Computed values

trigonal Ni2O3(ClO4) [P-3] by r²SCAN → V/N 13.7 Å³ per atom
RbMg8Se8Br [Pm] by r²SCANh → V/N 27.9 Å³ per atom
tetragonal MnFePt2 [I4/mmm] by r²SCAN → calculated VBM–CBM gap 0.00 eV
tetragonal KBH4 (potassium tetrahydroborate) [P4/nmm] by GGA-PBE → calculated VBM–CBM gap 5.57 eV